First-principles data

With transition-state theory on HSE06-D3(BJ)//r²SCAN+rVV10, we obtain for the reaction MoO2Cl2 → MoO2Cl* + Cl* (with one of the surface's O pulled off it and onto the Mo in the product's settled form) on amorphous HfO2 with 6.7 F per nm² (1.19 nm² cell, gas at 10 Pa) (remark: r2SCAN+rVV10 missed its lab check on sticking probabilities; includes a rearrangement of the surface; one patch of a glass that a learned potential made; the slab has a lower form) an Arrhenius activation energy at 250 °C, relative to the adsorbed state of 0.70 eV, a log10 of the forward rate constant from the adsorbed state (s⁻¹) at 250 °C of 6.1 and a log10 of the forward rate per site in s⁻¹ at 250 °C, ignoring the reverse reaction of 4.2. Calculations on the reaction [C7H17NO2Si]H* + Ru(EtCp)2 → [C7H17NO2Si]Ru(EtCp)* + EtCpH (Ru(EtCp)2 = bis(ethylcyclopentadienyl)ruthenium) at a full inhibitor layer of (3-aminopropyl)triethoxysilane (bound by APTES + H* → SiC7H18NO2* + C2H6O; 0.7 per nm²) on methylated amorphous SiO2 (a model of SiOCH), with 2.8 Si-CH3 and 1.4 OH per nm² (1.45 nm² cell) with optB88-vdW//r²SCAN+rVV10 (remark: not checked against measurements; an unconfirmed saddle; one patch of a glass that a learned potential made; the slab may have a lower form) yield a saddle-point energy relative to the isolated reactants of 1.02 eV and an activation barrier from the adsorbed state of 2.15 eV. With transition-state theory on rev-vdW-DF2//r²SCAN+rVV10, we obtain for the reaction MoOF3* + H2 → MoHF3(OH)* on TiN(111) with a complete layer of O on the next layer's N sites and H on every third O, carrying the product of O-H* + MoOF4 → O-MoOF3* + HF (0.93 nm² slab cell, gas phase at 10 Pa) (remark: not checked against measurements; the product can fall back, so it assumes a further step that takes 1 s; with estimated vibrations) a base-10 logarithm of the per-site net rate in s⁻¹ at 150 °C, assuming no competing reactions of -22.4, a base-10 logarithm of the per-site net rate in s⁻¹ at 250 °C, assuming no competing reactions of -20.3, a base-10 logarithm of the per-site net rate in s⁻¹ at 350 °C, assuming no competing reactions of -18.9 and a base-10 logarithm of the per-site net rate in s⁻¹ at 450 °C, assuming no competing reactions of -17.9. With transition-state theory on r²SCAN+rVV10, we obtain for the reaction Hf(NMe2)4 → C8H23HfN4* + H* (by C-H scission; Hf(NMe2)4 = tetrakis(dimethylamido)hafnium) at a full inhibitor layer of pentanenitrile (bound by BuCN → C5H8N* + ½ H2; 2.5 per nm²), less one molecule per cell, on Ru(0001) (clean surface) (1.57 nm² slab cell, gas phase at 10 Pa) (remark: not checked against measurements; a higher saddle may lie on the way; an unconfirmed saddle; no path to this product was searched; with estimated vibrations) a log10(k_rev/s⁻¹) at 250 °C of 9.3. With transition-state theory on optB88-vdW//r²SCAN+rVV10, we obtain for the reaction Ru(tmm)(CO)3 → Ru(tmm)(CO)2* + CO* (Ru(tmm)(CO)3 = tricarbonyl(trimethylenemethane)ruthenium) at a full inhibitor layer of isopropanol (bound by iPrOH → C3H7O* + ½ H2; 3.4 per nm²), less one molecule per cell, on bare Cu(111) (1.48 nm² cell, gas at 10 Pa) (remark: not checked against measurements; from a constrained structure, not a true saddle; the inhibitors move aside, over an unknown barrier; the top may be a constrained point on the way into the layer; with estimated vibrations) an Arrhenius activation energy at 250 °C, relative to the adsorbed state of 0.25 eV, a log10 of the forward rate constant from the adsorbed state (s⁻¹) at 250 °C of 10.2, a log10(k_rev/s⁻¹) at 250 °C of 4.7 and a log10 of the forward rate per site in s⁻¹ at 250 °C, ignoring the reverse reaction of -4.0. Calculations on the reaction [C4H9S]* + HfI4 → I* + [C4H9S]HfI3 at a full inhibitor layer of butanethiol (bound by BuSH → C4H9S* + ½ H2; 6.1 per nm²), less one molecule per cell, on bare W(110) (1.48 nm² cell, gas at 10 Pa) with transition-state theory on optB88-vdW//r²SCAN+rVV10 (remark: not checked against measurements; from a constrained structure, not a true saddle; the reference layer relaxed to a lower form; the top may be a constrained point on the way into the layer; with estimated vibrations) yield a base-10 logarithm of the per-site net rate in s⁻¹ at 150 °C, assuming no competing reactions of -23.9, a base-10 logarithm of the per-site net rate in s⁻¹ at 250 °C, assuming no competing reactions of -19.6 and a base-10 logarithm of the per-site net rate in s⁻¹ at 350 °C, assuming no competing reactions of -16.7.